First-principles data

| compound | space group | case | functional | remark | result |
|---|---|---|---|---|---|
| amorphous In-Ga-Zn-O (In:Ga:Zn = 1:4:1) | - | Ga atom (bonded to 4 O; to 5 O without the defect; 2.22 Å from the defect) at an O vacancy (charge +2; the missing O was bonded to 2 In and 1 Ga; nearest metals Ga at 2.2 Å, In at 2.5 Å, In at 2.6 Å, Ga at 3.1 Å and In at 3.4 Å) | DFT (r2SCAN) | not checked against measurements; a learned potential made the glass; without the cell's charged background, about 0.2 eV higher per unit of positive charge; with the core hole its sign may differ | initial-state Ga 1s binding-energy shift (relative to its element's mean in the defect-free film) 0.43 eV; initial-state Ga 1s binding-energy shift (relative to the same atom without the defect) 0.67 eV |
| gas-phase reaction Al(CH3)3 + Si(OH)(OSiH3)3 → Al(CH3)2(OH) + Si(CH3)(OSiH3)3 | - | second reactant: a molecular model of a lone silanol; surface modeled: silica | ωB97X-D3(BJ) | - | Al-C distance (reacting bond in the first reactant) 1.96 Å; Al-C Mayer bond order (reacting bond in the first reactant) 1.05; Hirshfeld charge on the Al in the first reactant 0.59 e; Si-O distance (reacting bond in the second reactant) 1.63 Å; Si-O Mayer bond order (reacting bond in the second reactant) 1.34; Hirshfeld charge on the Si at the reaction site in the second reactant 0.61 e |
| amorphous In-Ga-Zn-O (In:Ga:Zn = 3:1:1) | - | In atom (bonded to 5 O at 2.06 to 2.27 Å), defect-free, quenched sample 3 | r²SCAN with semicore states | such values missed their lab check, which had only other elements; a learned potential made the glass; the sign means little, as η is near 1 | quadrupole coupling C_Q of ¹¹⁵In 274 MHz |
| diplatinum silicide | I4/mmm, #139 | Si_i center | RPBE + transition-state theory with r²SCAN vibrations | the same calculation in r2SCAN missed its lab check on diffusion in compounds; a lower path may exist | log10 of the defect's own diffusion coefficient in cm²/s at 300 °C (along c) -12.5 |